crystal & symmetry & system & functional & remark & result \\
\hline
triclinic intermetallic HfScAu$_8$Zn$_2$ & #2 & 3 GPa & HSE06 & - & density of states within about 0.4 eV of the Fermi level 0.278 states/eV per atom \\
hexagonal intermetallic TaNiCu & #187 & - & PBEsol & without LO-TO splitting & highest zone-center phonon frequency 287 cm⁻¹ \\